Simulation summary

crystal & symmetry & method & result \\
\hline
rhombohedral In$_3$GaSbAs$_3$ & R3m & MACE-MPA-0 (machine-learned potential) & bulk modulus 50 GPa \\
hexagonal La$_2$YScO$_6$ & P-6m2 & vdW-DF3-opt2 & elastic constant C33 328.0 GPa; elastic constant C44 24.77 GPa; highest zone-centre vibration of the computed cell 635.9 cm⁻¹; energy of mixing from LaYO3 and LaScO3 in the P-6m2 structure 16.12 meV/atom; Poisson's ratio (Hill average) 0.351; longitudinal speed of sound in a polycrystal 5.979 km/s \\